{"compound": "FeSb2", "space_group": "I4/mcm", "method": "MS-B86bl", "magnetic moment per atom [μB per atom]": 0.8}